Computed values

Within r2SCAN+rVV10, the band of the wag of NH2 bonded to two Hf (mixed with the Mo-O stretch of O bonded to Hf and Mo; one mode per cell) at the reacting site after the step N-H* + MoO2Cl2 → N-MoO2Cl* + HCl on aminated monoclinic HfO2(001) covered with bridging NH2 (3.8 per nm²) and bridging OH (3.8 per nm²) (1.1 nm² cell) (remark: not checked against measurements; the product may have lower forms) is found to have an infrared intensity (per cell, field normal to the surface) of 21 km/mol.
The band of the bend of OH bonded to Si (mixed with the Si-O stretch of OH bonded to Si; the lower in wavenumber of 2 such; one mode per cell) at the reacting site after the step O-H* + SiMe3(OEt) → O-SiMe2(OEt)* + CH4 on α-cristobalite SiO2(101) surface with 4.9 single silanol groups per nm² (1.6 nm² cell) was studied in PBEsol (remark: not checked against measurements; the product may have lower forms), where its infrared intensity (per cell, field normal to the surface) equals 2.2 km/mol.
Within PBEsol, the band of the skeletal bend at CH bonded to two C and Pt (mixed with the symmetric Pt-C stretch of CH3 bonded to Pt; the higher in wavenumber of 2 such; one mode per cell) at the reacting site after the step Pt(MeCp)Me3 → Pt(MeCp)Me2* + Me* on Ru(0001)-(2×2)-O (hcp hollow, 1/4 ML) (1.0 nm² cell) (remark: not checked against measurements; the product may have lower forms) is found to have an infrared intensity (per cell, field normal to the surface) of 0.7 km/mol.
Within PBEsol, the band of the twist of CH2 bonded to C and Si (mixed with the rock of CH3 bonded to C; one mode per cell) at the reacting site after the step N-H* + Si(nPr)(OMe)3 → N-Si(nPr)(OMe)2* + MeOH on β-Si3N4(0001) with 6.0 NH2/nm² and 6.0 NH/nm² (1.5 nm² cell) (remark: not checked against measurements; the product may have lower forms; rough, from few k-points) is found to have an infrared intensity (per cell, summed over both in-plane directions) of 15 km/mol.